Computed values

crystal, space group, functional, net spin moment [μ_B/atom]
cesium tetrafluoroarsenite (CsAsF4), "P21, #4", PBE0, 0.00
Sr3GaWO7, "I4mm, #107", r²SCAN+U, 0.00
Sr3GeN3, "R-3, #148", r²SCAN, 0.00
ordered In0.5Ga0.5Bi, "P-4m2, #115", r²SCAN+rVV10, 0.00